First-principles data

At the PBE level, a (100) slab of Co2HfSi2 [I4/mmm, tetragonal] (3.7 Å film) shows a calculated band-gap energy of 0.00 eV.